According to rev-vdW-DF2, Ta(CH3O)2(NH3)* on the N-terminated ε-TaN(10-11) surface has a net atoms-in-molecules (AIM) charge of the adsorbate of 0.71 e, a ΔΦ_ads at an area of 1.12 nm² per adsorbate of -1.16 eV and a maximum harmonic vibrational wavenumber of the adsorbate of 3416 cm⁻¹.
According to rev-vdW-DF2, CH3N(CH2)CH2CHN(CH2)CH3/CoSi(100) with mixed Co/Si termination has a net atoms-in-molecules (AIM) charge of the adsorbate of -0.60 e, a ΔΦ_ads at an area of 1.17 nm² per adsorbate of -1.43 eV and a maximum harmonic vibrational wavenumber of the adsorbate of 3095 cm⁻¹.
At the r2SCAN+rVV10 level, MeCHO adsorbed on β-Si3N4(0001) with 6.0 NH2 and 6.0 NH per nm² (intact molecule, surface coverage 0.67 nm^-2) (remark: at best metastable, as a reacted form is lower in r2SCAN+rVV10) shows a net QTAIM charge of the adsorbate of -0.01 e and a vacuum-level change caused by the adsorbate of 0.04 eV.
At the rev-vdW-DF2 level, ScCl adsorbed on Al/Sc-terminated Al3Sc(111) precovered with 13.8 Al per nm² (1.16 nm² cell) shows a net atoms-in-molecules (AIM) charge of the adsorbate of 0.75 e, a change in surface work function after adsorption of 0.54 eV and a maximum harmonic vibrational wavenumber of the adsorbate of 420 cm⁻¹.